Calculated properties

With r2SCAN, we obtain for a Ga atom (bonded to 4 O; 2.35 Å from the defect) at interstitial H (charge -1; as a hydroxyl; nearest metals Ga at 2.4 Å, Ga at 2.5 Å, Zn at 2.5 Å, Zn at 3.2 Å and In at 3.4 Å) in amorphous InGaZnO4 of low density (4.75 g/cm³) (remark: not checked against measurements; a learned potential made the glass; metals trap two of the electrons, and in HSE06 such forms are almost never as stable as charge +1; includes a lasting rearrangement of the glass; without the cell's charged background, about 0.2 eV higher per unit of positive charge; with the core hole its sign may differ) an initial-state Ga 1s core-level shift (CLS) from the mean Ga binding energy in the defect-free film of 0.53 eV and a ΔEB(Ga 1s, initial state) with respect to the same site in the defect-free cell of 0.74 eV.